crystal & space group & system & theory & remark & work function φ [eV] \\
\hline
(11$\bar{2}$0)-oriented trigonal Bi$_{2}$PtNi surface & P$\bar{3}$m1 & 10.7 Å thick film & r²SCAN+rVV10 & - & 4.38 \\
CoNi2Al2 & - & (10-11) film, about 9 Å thick (on the ordered crystal's own axes), with In for the outermost Al & HSE12s & doubtful & 3.82 \\
VWTaC3 & P3m1 & (11-20) surface, 9.2 Å film & HSE06 hybrid DFT & - & 4.09 \\
(11$\bar{2}$0)-oriented hexagonal HfTe surface & P$\bar{6}$m2 & 9.2 Å thick film & HSE06 hybrid DFT & - & 3.64 \\
(100)-oriented tetragonal CuRu$_{4}$Nb$_{3}$ surface & I4/mmm & 8.8 Å thick film & r2SCAN meta-GGA & - & 4.56 \\
(110)-oriented tetragonal PtRhW surface & I4mm & 11.7 Å thick film & DFT (PBEsol) & - & 4.99 \\
(001)-oriented orthorhombic Ni$_{5}$Co$_{6}$Fe surface & Immm & 10.3 Å thick film & r2SCAN meta-GGA & - & 4.59 \\
CeAl2Ge2 & P-3m1 & (10-11) surface, 9.7 Å film & BEEF-vdW & - & 3.82 \\
(100)-oriented monoclinic Ga$_{3}$ZnHf$_{3}$ surface & C2/m & 9.5 Å thick film & HISS & - & 4.04 \\
(100)-oriented tetragonal PdCoP surface & P4/nmm & 7.1 Å thick film & DFT (PBEsol) & - & 4.91 \\
(110)-oriented tetragonal Pd$_{2}$Sc$_{3}$Mg surface & P4/mmm & 11.9 Å thick film & r2SCAN meta-GGA & - & 3.64 \\
(010)-oriented orthorhombic Zn$_{5}$AuCa$_{6}$ surface & Cmmm & 15.3 Å thick film & DFT (PBEsol) & - & 3.19 \\